{"compound": "Sc4SnCSb", "space_group": "Cmcm, #63", "method": "r²SCAN", "resistivity–mean free path product along the worst axis [×10⁻¹⁶ Ω m²]": 27.0}